Calculated properties

compound; symmetry; functional; result
LaCoZnGa2; P4/mmm; r2SCAN; "orbital-resolved DOS at EF for La 5d (eV⁻¹ per La atom) 0.24; orbital-resolved DOS at EF for La 4f (eV⁻¹ per La atom) 0.029; orbital-resolved DOS at EF for Co 3d (eV⁻¹ per Co atom) 0.23; orbital-resolved DOS at EF for Zn 3d (eV⁻¹ per Zn atom) 0.004; orbital-resolved DOS at EF for Ga 4s (eV⁻¹ per Ga atom) 0.002; orbital-resolved DOS at EF for Ga 4p (eV⁻¹ per Ga atom) 0.12"
SrLaSn2; Pmc21; r2SCAN; "orbital-resolved DOS at EF for Sr 4d (eV⁻¹ per Sr atom) 0.59; orbital-resolved DOS at EF for La 5d (eV⁻¹ per La atom) 1.02; orbital-resolved DOS at EF for La 4f (eV⁻¹ per La atom) 0.074; orbital-resolved DOS at EF for Sn 5s (eV⁻¹ per Sn atom) 0.024; orbital-resolved DOS at EF for Sn 5p (eV⁻¹ per Sn atom) 0.29"
BaSrIn6; Pmm2; r2SCAN; "orbital-resolved DOS at EF for Ba 5d (eV⁻¹ per Ba atom) 0.41; orbital-resolved DOS at EF for Sr 4d (eV⁻¹ per Sr atom) 0.32; orbital-resolved DOS at EF for In 5s (eV⁻¹ per In atom) 0.067; orbital-resolved DOS at EF for In 5p (eV⁻¹ per In atom) 0.28"
TlYbInTe3; Cmcm; r2SCAN+rVV10; "orbital-resolved DOS at EF for Tl 6s (eV⁻¹ per Tl atom) 0.004; orbital-resolved DOS at EF for Tl 6p (eV⁻¹ per Tl atom) 0.047; orbital-resolved DOS at EF for Yb 5d (eV⁻¹ per Yb atom) 0.016; orbital-resolved DOS at EF for Yb 4f (eV⁻¹ per Yb atom) 2.55; orbital-resolved DOS at EF for In 5s (eV⁻¹ per In atom) 0.061; orbital-resolved DOS at EF for In 5p (eV⁻¹ per In atom) 0.017"
Y20Si12C; P2/m; r2SCAN; "orbital-resolved DOS at EF for Y 4d (eV⁻¹ per Y atom) 0.72; orbital-resolved DOS at EF for Si 3p (eV⁻¹ per Si atom) 0.10; orbital-resolved DOS at EF for C 2p (eV⁻¹ per C atom) 0.15"
Sc3CoNi2; P4/mmm; r2SCAN; "orbital-resolved DOS at EF for Sc 3d (eV⁻¹ per Sc atom) 0.42; orbital-resolved DOS at EF for Co 3d (eV⁻¹ per Co atom) 0.18; orbital-resolved DOS at EF for Ni 3d (eV⁻¹ per Ni atom) 0.34"
Zn5GaAl2; Pbam; r2SCAN; "orbital-resolved DOS at EF for Zn 3d (eV⁻¹ per Zn atom) 0.011; orbital-resolved DOS at EF for Ga 4s (eV⁻¹ per Ga atom) 0.090; orbital-resolved DOS at EF for Ga 4p (eV⁻¹ per Ga atom) 0.27; orbital-resolved DOS at EF for Al 3p (eV⁻¹ per Al atom) 0.32"
C54 TiSi2; Fddd; r2SCAN; "orbital-resolved DOS at EF for Ti 3d (eV⁻¹ per Ti atom) 0.73; orbital-resolved DOS at EF for Si 3p (eV⁻¹ per Si atom) 0.12"
Sc2MgNi2; Immm; r2SCAN; "orbital-resolved DOS at EF for Sc 3d (eV⁻¹ per Sc atom) 0.92; orbital-resolved DOS at EF for Ni 3d (eV⁻¹ per Ni atom) 0.32"
LaNiRh; P-6m2; r2SCAN; "orbital-resolved DOS at EF for La 5d (eV⁻¹ per La atom) 0.081; orbital-resolved DOS at EF for La 4f (eV⁻¹ per La atom) 0.023; orbital-resolved DOS at EF for Ni 3d (eV⁻¹ per Ni atom) 0.15; orbital-resolved DOS at EF for Rh 4d (eV⁻¹ per Rh atom) 0.18"
La6Sn2Te3Se; C2/m; r2SCAN+rVV10; orbital-resolved DOS at EF for Se 4p (eV⁻¹ per Se atom) 0.037
Pd2O3; Cmmm; r2SCAN; "orbital-resolved DOS at EF for Pd 4d (eV⁻¹ per Pd atom) 0.43; orbital-resolved DOS at EF for O 2p (eV⁻¹ per O atom) 0.17"
La5Sn3N; P63/mcm; r2SCAN; "orbital-resolved DOS at EF for La 5d (eV⁻¹ per La atom) 0.27; orbital-resolved DOS at EF for La 4f (eV⁻¹ per La atom) 0.020; orbital-resolved DOS at EF for Sn 5s (eV⁻¹ per Sn atom) 0.004; orbital-resolved DOS at EF for Sn 5p (eV⁻¹ per Sn atom) 0.20; orbital-resolved DOS at EF for N 2p (eV⁻¹ per N atom) 0.026"
Sc3Cu4Ga2; C2/m; r2SCAN; "orbital-resolved DOS at EF for Sc 3d (eV⁻¹ per Sc atom) 0.71; orbital-resolved DOS at EF for Cu 3d (eV⁻¹ per Cu atom) 0.10; orbital-resolved DOS at EF for Ga 4s (eV⁻¹ per Ga atom) 0.021; orbital-resolved DOS at EF for Ga 4p (eV⁻¹ per Ga atom) 0.48"
AmAu4; I4/mmm; r2SCAN; "orbital-resolved DOS at EF for Am 6d (eV⁻¹ per Am atom) 0.53; orbital-resolved DOS at EF for Am 5f (eV⁻¹ per Am atom) 0.95; orbital-resolved DOS at EF for Au 5d (eV⁻¹ per Au atom) 0.079"
MnPt3Zn; C2/c; r2SCAN; "orbital-resolved DOS at EF for Mn 3d (eV⁻¹ per Mn atom) 0.25; orbital-resolved DOS at EF for Pt 5d (eV⁻¹ per Pt atom) 0.46; orbital-resolved DOS at EF for Zn 3d (eV⁻¹ per Zn atom) 0.009"